| compound | space group | system | method | remark | valence band maximum below the vacuum level [eV] |
|---|---|---|---|---|---|
| Mn2HfWO8 | Cmmm | (010) surface, 3.5 Å film | r2SCAN+rVV10 | not the ground state | 7.38 |
| SrN$_{6}$ (010) surface | #70 | 14.4 Å thick film | TPSS | - | 5.62 |
| BaSrSi (100) surface | #62 | 4.2 Å thick film | HSE06 | - | 2.36 |
| Rb$_{2}$NiSb$_{2}$ (100) surface | #63 | 14.7 Å thick film | HSE06 | - | 3.30 |